Calculated properties

PbGaAlTe4 in P4/nbm, no. 125 by HSE06 → calculated band gap 0.87 eV